Computed values

Formula & Space group & Method & Result \\
\hline
orthorhombic Ba$_3$Au$_2$Ge$_2$ & Immm & DFT-r2SCAN & interband ε2 (3 eV) 9.6; interband ε2 (5 eV) 6.0 \\
rhombohedral Ta$_3$V$_8$Ir & R3m & DFT-r2SCAN & interband ε2 (3 eV) 18; interband ε2 (5 eV) 16 \\
orthorhombic Ca$_5$In$_2$Ga$_2$ & Cmce & DFT-r2SCAN & interband ε2 (3 eV) 5.9; interband ε2 (5 eV) 5.2 \\
tetragonal La$_3$AgGa$_2$ & P4/mmm & DFT-r2SCAN & interband ε2 (3 eV) 9.5; interband ε2 (5 eV) 6.9 \\
Ba4CaTa3O12 & Im-3m & DFT-r2SCAN & interband ε2 (0.5 eV) 0.60; interband ε2 (0.75 eV) 0.00; interband ε2 (1 eV) 0.00; interband ε2 (1.25 eV) 0.03; interband ε2 (1.5 eV) 0.22; interband ε2 (2 eV) 0.47 \\
rhombohedral MoPd$_2$Au & R3m & DFT-r2SCAN & interband ε2 (0.5 eV) 69; interband ε2 (0.75 eV) 65; interband ε2 (1 eV) 52; interband ε2 (1.25 eV) 37; interband ε2 (1.5 eV) 24; interband ε2 (2 eV) 20 \\
tetragonal ScNiBC & P4/nmm & DFT-r2SCAN & interband ε2 (3 eV) 12; interband ε2 (5 eV) 7.6 \\
intermetallic MgHfRh2 & #123 & DFT-r2SCAN & interband ε2 (0.5 eV) 53; interband ε2 (0.75 eV) 61; interband ε2 (1 eV) 46; interband ε2 (1.25 eV) 34; interband ε2 (1.5 eV) 29; interband ε2 (2 eV) 15 \\
hexagonal DyCd$_2$ & P6/mmm & DFT-r2SCAN & interband ε2 (3 eV) 12; interband ε2 (5 eV) 7.2 \\
orthorhombic RuCuZn$_3$ & Cmcm & DFT-r2SCAN & interband ε2 (0.5 eV) 64; interband ε2 (0.75 eV) 49; interband ε2 (1 eV) 34; interband ε2 (1.25 eV) 24; interband ε2 (1.5 eV) 21; interband ε2 (2 eV) 17 \\
trigonal La$_2$Pd$_6$Au & P-3m1 & DFT-r2SCAN & interband ε2 (0.5 eV) 28; interband ε2 (0.75 eV) 34; interband ε2 (1 eV) 26; interband ε2 (1.25 eV) 26; interband ε2 (1.5 eV) 28; interband ε2 (2 eV) 21 \\
orthorhombic Hf$_3$NbGa$_2$ & Cmmm & DFT-r2SCAN & interband ε2 (0.5 eV) 37; interband ε2 (0.75 eV) 34; interband ε2 (1 eV) 45; interband ε2 (1.25 eV) 34; interband ε2 (1.5 eV) 25; interband ε2 (2 eV) 22 \\
monoclinic SrHf$_4$S$_8$ & C2/m & r2SCAN+rVV10 & interband ε2 (3 eV) 8.5; interband ε2 (5 eV) 2.9 \\
pyrite-type NiAs$_2$ & Pa-3 & DFT-r2SCAN & interband ε2 (0.5 eV) 11; interband ε2 (0.75 eV) 25; interband ε2 (1 eV) 26; interband ε2 (1.25 eV) 31; interband ε2 (1.5 eV) 41; interband ε2 (2 eV) 38 \\
AgAu6Ga & P4/mmm & DFT-r2SCAN & interband ε2 (0.5 eV) 74; interband ε2 (0.75 eV) 38; interband ε2 (1 eV) 20; interband ε2 (1.25 eV) 11; interband ε2 (1.5 eV) 7.3; interband ε2 (2 eV) 4.8 \\
orthorhombic CaPd$_3$As & Imma & DFT-r2SCAN & interband ε2 (3 eV) 10; interband ε2 (5 eV) 5.0 \\
tetragonal SmSbTe & P4/nmm & r2SCAN+rVV10 & interband ε2 (3 eV) 12; interband ε2 (5 eV) 14 \\
tetragonal BaPdZn$_6$ & P4/mmm & DFT-r2SCAN & interband ε2 (3 eV) 6.8; interband ε2 (5 eV) 3.3 \\
tetragonal DyCoIn$_5$ & P4/mmm & DFT-r2SCAN & interband ε2 (0.5 eV) 37; interband ε2 (0.75 eV) 35; interband ε2 (1 eV) 29; interband ε2 (1.25 eV) 26; interband ε2 (1.5 eV) 26; interband ε2 (2 eV) 37 \\
monoclinic Ag$_8$AuZn$_2$ & C2/m & DFT-r2SCAN & interband ε2 (3 eV) 3.8; interband ε2 (5 eV) 3.9 \\
RbPdH3 & P63/mmc & DFT-r2SCAN & interband ε2 (0.5 eV) 1.8; interband ε2 (0.75 eV) 0.26; interband ε2 (1 eV) 0.17; interband ε2 (1.25 eV) 0.15; interband ε2 (1.5 eV) 0.14; interband ε2 (2 eV) 0.15 \\
tetragonal Y$_3$Pt$_2$Zn & P4/mmm & DFT-r2SCAN & interband ε2 (0.5 eV) 52; interband ε2 (0.75 eV) 58; interband ε2 (1 eV) 33; interband ε2 (1.25 eV) 21; interband ε2 (1.5 eV) 14; interband ε2 (2 eV) 11 \\
ScTiPd4 & Cmcm & DFT-r2SCAN & interband ε2 (3 eV) 21; interband ε2 (5 eV) 9.0 \\
cubic ScPd$_7$ & Fm-3m & DFT-r2SCAN & interband ε2 (3 eV) 10; interband ε2 (5 eV) 8.4 \\